Calculated properties

Compound & Space group & Case & Functional & Remark & Result \\
\hline
bare TiN(100) & - & N atom (in C6H14N; bonded to 2 C, and to Ti of the surface) of the adsorbed product of the step SiH3(NiPr2) → SiH3* + NiPr2*, coverage 0.86 per nm² & r2SCAN+rVV10 & the product may have lower forms & nitrogen–carbon bond length 1.47 Å; distance from adsorbate N to the bonded surface Ti atom 1.95 Å; z − z(top heavy atom of the adsorbate-free surface) 2.2 Å \\
ferroelectric Pca2_1 HfO$_2$(111) film sandwiched between Ru(0001) electrodes under short-circuit conditions & - & 6 cation planes thick, hcp Ru strained to fit the film, abrupt single-domain model, polarization counted from cubic fluorite, with 1/2 O removed and 1/2 F added for each outermost cation at its top interface & TASK on r2SCAN+rVV10 geometries & not checked against measurements & polarisation-induced change in mean electron barrier Δφ$_n$ (both interfaces, up state minus down state) 0.04 eV \\
bromellite (BeO) & - & P$_{\mathrm{Be}}$ center & r2SCAN & - & Bader charge on P for defect charge state q = -5 -2.27 e \\
otherwise clean GaSb(110) surface & - & reaction AsH3(g) + Cl* → AsH2* + HCl(g) (exchange with a surface group; the molecule's H atom bonds to the surface group's Cl atom, and the rest of the molecule stays on the surface) at a surface Ga atom, neighbouring Sb atom carrying H, lateral cell area 1.58 nm² & RPBE//r2SCAN+rVV10 & not checked against measurements & E$_{ads}$ of the unreacted molecule (negative = bound) -0.13 eV; reaction energy from separated reactants to separated products 0.57 eV; E$_{rxn}$ with the gaseous product still adsorbed, relative to the separated reactants 0.54 eV; energy of desorption of the gaseous product 0.03 eV \\
OH/H-terminated AlN(10$\bar{1}$0) (one OH on each surface Al, one H on each surface N) & - & band of the Al-O stretch of O bonded to Al and Hf (mixed with the Hf-O stretch of O bonded to Al and Hf; one mode per cell) at the reacting site after the step O-H* + HfCl4 → O-HfCl3* + HCl, lateral cell size 0.9 nm² & PBEsol & not checked against measurements; the product may have lower forms & out-of-plane IR intensity per cell 170 km/mol \\
bilayer of a-Al$_2$O$_3$ on top of a-SiO$_2$ & - & Al atom (bonded to 1 H at 1.68 Å and 4 O at 1.78 to 1.96 Å; bonded to the added H; 1.6 Å into the amorphous Al2O3 from the interface) at interstitial H (charge -1; 2.2 Å into the amorphous Al2O3 from the interface) in a stack & PBEsol ΔSCF on HSE06 geometries & atoms' shifts narrowly missed their lab check; one small model of the interface; includes a wider rearrangement of the stack; the frozen core made Al's shifts 12% off in test molecules & Al 2p chemical shift from the average binding energy in the bulk-like region of the amorphous Al$_2$O$_3$ in the absence of the defect -0.20 eV; initial-state component of the Al 2p binding-energy shift, referenced to the average peak position inside the pristine a-Al$_2$O$_3$ -0.03 eV; core-hole relaxation contribution to the Al 2p chemical shift vs. the defect-free a-Al$_2$O$_3$ interior average -0.17 eV \\
interstitial Ge in amorphous NbN & - & starting positions at the largest voids, after relaxation, mean over sites & r2SCAN & this method missed its lab check; a learned potential made the glass; the glass settled further at some sites; single hops understate the barrier to diffusion & minimum migration energy for one hop 2.03 eV; E$_{sol}$(TS) of the lowest-barrier hop, ref. bulk Ge 3.31 eV \\
CH$_3$O adsorbed on Mo(110) with a precoverage of 12.5 CO nm⁻² & - & simulation cell of 1.12 nm² in the surface plane & r2SCAN+rVV10//rev-vdW-DF2 & the same calculation in rev-vdW-DF2 missed its lab check on clean surfaces & formation energy (gas-phase references: CH$_4$, H$_2$O, H$_2$) -0.15 eV; ΔE$_{ads}$ relative to the clean surface (positive = weaker adsorption) 0.42 eV \\
NiCp2 adsorbed on bare monoclinic HfO2(-111) & - & undissociated, 0.76 molecules/nm² & RPBE-D3//r2SCAN+rVV10 & not checked against measurements & adsorption energy, defined as E(adsorbate/surface) − E(surface) − E(free adsorbate) -0.82 eV \\
CH$_2$NHC(ads) → CHNHC(ads) + H(ads) on CoSi$_2$(110) with mixed Co/Si termination & - & - & rev-vdW-DF2 & not checked against measurements & reaction energy with each species adsorbed separately 0.04 eV \\
on Rh(100), the step Rh(cyclo-CCH$_2$CH$_2$CHCHCH$_2$CH$_2$CH)(a) → Rh(a) + cyclo-CCH$_2$CH$_2$CHCHCH$_2$CH$_2$CH(a) & - & - & harmonic transition-state theory on rev-vdW-DF2 & this method missed its lab check on barriers & log10 k$_{fwd}$ (s⁻¹) at 200 °C 1.6; log10 k$_{fwd}$ (s⁻¹) at 300 °C 3.7; log10 k$_{fwd}$ (s⁻¹) at 400 °C 5.1; lg(k$_{rev}$/s⁻¹) at 300 °C, site-normalised, unit coverages 4.9 \\
bare amorphous InGaZnO4 & - & one impact of a neutral 15 eV Ar atom, incident along the normal, aimed at a point 0.1 Å from the middle of the widest gap between the top atoms, on a line that passes 1.13 Å from O 1.8 Å below the top and 1.83 Å from Zn 2.4 Å below the top, slab at 0 K & r2SCAN molecular dynamics & not checked against measurements; one trajectory, not a mean; a learned potential made the glass & final polar angle of the scattered Ar atom relative to the surface normal 34 degrees; angular deflection of the scattered argon from its initial direction 146 degrees \\
clean InP (110) & - & neutral Al atom on In's site, 1.47 nm² slab cell & RPBE//r2SCAN+rVV10 & r2SCAN+rVV10 missed its lab check & E$_{seg}$ (layer 6 → top layer), negative if favorable 0.33 eV; ΔE$_{seg}$(L6→L2), negative for favourable segregation -0.01 eV; E$_{seg}$ (layer 6 → layer 3), negative if favorable -0.02 eV; E$_{seg}$, 6th → 4th layer (negative if favorable) 0.00 eV \\
antiparallel bilayer of boron phosphide in Ab Ba stacking & - & stacking listed bottom to top, anions in uppercase & LDA & not checked against measurements & distance from the top atomic plane of the lower layer to the bottom atomic plane of the upper layer 3.985 Å; ω$_{LBM}$ (rigid layers) 53.4 cm^-1 \\
the reaction SiHN(CH3)2* → N(CH3)2* + SiH* on Mo/Si-terminated tetragonal MoSi2(110) & - & - & rev-vdW-DF2 & not checked against measurements & reaction energy with each species adsorbed separately 0.12 eV \\
Ge(100)-(2×1) with one OH and one H coadsorbed on each dimer in a non-alternating arrangement along the row & - & C atom (in C11H24HfN3; bonded to H, 2 C and Hf; one of 5 alike) of reacted HfCp(NMe2)3 (turned into C11H24HfN3 (with H from the slab, on O)), surface coverage 0.78 nm⁻² & r2SCAN ΔSCF on r2SCAN+rVV10 geometries & its lab check passed, but had no case like this; other products may be lower & binding energy E$_b$ of the carbon 1s level with respect to the vacuum level of the surface without adsorbates (calibrated to one measured line) 289.21 eV \\
reaction Ru(cymene)(tmm)* → Ru(tmm)* + cymene* on Ru(0001) precovered with 3.8 NH per nm² & - & 1.59 nm² cell, cymene: p-cymene, tmm: trimethylenemethane & optB88-vdW//rev-vdW-DF2 & the same calculation in rev-vdW-DF2 missed its lab check on clean surfaces' barriers; the path may rise further; only an estimate, as no saddle converged & transition-state energy relative to the adsorbed reactant 1.18 eV \\
α-GaN & - & Ru$_{\mathrm{i}}$ center, charge +1, spin 1/2, about Cs symmetry, nucleus: Ga with 4 N at 1.93 to 1.95 Å, 3.93 Å from the atom with the most spin & DD-PBE0 on HSE06 geometries & this charge is never the stable one; the isotropic part lacks core polarization & isotropic hf interaction constant a of ⁶⁹Ga 43.0 MHz; b(⁶⁹Ga) (axial hf term, A∥ = a + 2b) 4.38 MHz \\
hydroxyl-covered (0001) plane of α-phase Al$_2$O$_3$ with 15.3 × 10¹⁴ bridging OH groups per cm² & - & ordered monolayer of the aminosilane C16H34F3NSi (O-H* + R-SiMe2(NMe2) → O-SiMe2R* + HNMe2, R = 12,12,12-trifluorododecyl), packing density 2.04 molecules/nm², 2 per supercell & rev-vdW-DF2 & this kind of calculation missed its lab check & adlayer thickness from the outermost atom of the uncoated surface to that of the adsorbates, disregarding hydrogen 9.7 Å \\
a-In–Ga–Zn–O with cation ratio In:Ga:Zn = 2:1:3 & - & O atom (bonded to 1 In, 1 Ga and 1 Zn; 3.88 Å from the defect) at an O vacancy holding one H (charge +1; as H on metal; the missing O was bonded to 1 In and 2 Zn; nearest metals Zn at 1.8 Å, In at 2.0 Å, Zn at 2.6 Å, Zn at 3.4 Å and Zn at 3.4 Å) & r2SCAN & not checked against measurements; a learned potential made the glass; without the cell's charged background, about 0.2 eV higher per unit of positive charge; with the core hole its sign may differ & initial-state O 1s binding energy relative to the average for oxygen in the defect-free film -0.01 eV; O 1s binding energy shift in the initial-state approximation, relative to the same atom without the defect 0.03 eV \\
(OH + H)/Si(100)-(2×1) at one pair per dimer with all OH along the same edge of the row & - & reaction O-H* + Si2Cl6 → O-Si(SiCl3)Cl2* + HCl (first ligand exchange; SiCl3 = trichlorosilyl), periodic cell with a 1.18 nm² cross section & transition-state theory on HSE06-D3(BJ)//r2SCAN+rVV10 with a CCSD(T) cluster correction & r2SCAN+rVV10 missed its lab check on barriers; a higher saddle may lie on the way; a lower path may exist & log10 of the barrier-crossing rate in s⁻¹ per vacant site from the gas phase at 100 °C and 1 Torr 0.3; log10 of the barrier-crossing rate in s⁻¹ per vacant site from the gas phase at 200 °C and 1 Torr 0.0; log10 of the barrier-crossing rate in s⁻¹ per vacant site from the gas phase at 300 °C and 1 Torr -0.1; log10 of the barrier-crossing rate in s⁻¹ per vacant site from the gas phase at 400 °C and 1 Torr -0.2; log10 of the first-order rate constant in s⁻¹ for barrier crossing from the adsorbed state at 100 °C 4.7; log10 of the first-order rate constant in s⁻¹ for barrier crossing from the adsorbed state at 200 °C 6.2 \\
the gas-phase silylation SnCl2 + SiHCl3 → Sn(SiCl3)Cl + HCl & - & - & ωB97M-V//ωB97X-D3(BJ) & not checked against measurements & enthalpy of reaction at 298 K 127.0 kJ/mol; ΔG of reaction at 100 °C and 1 bar 129.5 kJ/mol; ΔG of reaction at 200 °C and 1 bar 131.2 kJ/mol; ΔG of reaction at 300 °C and 1 bar 132.9 kJ/mol; ΔG of reaction at 400 °C and 1 bar 134.7 kJ/mol \\
IrO$_2$ & P4$_2$/mnm & Ta in solid solution, element-rich limits at μ$_i$ = μ$_i$(pure element) or where a vacancy formation energy reaches zero, other compounds neglected & optB86b-vdW on r2SCAN geometries & the same calculation in r2SCAN missed its lab check; this route is in doubt & activation energy for Ir-vacancy-mediated diffusion at equilibrium under Ir-rich conditions, referenced to the most stable site 7.28 eV; Q (V_Ir mechanism, equilibrium, O-rich, from the most stable site) 4.45 eV \\
(101) face of α-cristobalite SiO$_2$ carrying 2.4 OTMS and 2.4 OH per nm² & - & recoil ejection of OH from the surface, 7.402 eV of recoil energy imparted along the outward normal to the entire OH moiety, attached via 1 O–Si bond with its O lying 4.38 Å beneath the topmost atom, 1.63 nm² simulation cell, 0 K, single run & r2SCAN molecular dynamics & - & mag. moment on the OH (atomic spheres, 6.15 fs) 0.00 Bohr magnetons; mag. moment on the OH (atomic spheres, 13.6 fs) 0.00 Bohr magnetons; mag. moment on the OH (atomic spheres, 22.52 fs) 0.43 Bohr magnetons; mag. moment on the OH (atomic spheres, 34.52 fs) 0.60 Bohr magnetons; mag. moment on the OH (atomic spheres, 49.52 fs) 0.62 Bohr magnetons; mag. moment on the OH (atomic spheres, 67.52 fs) 0.67 Bohr magnetons \\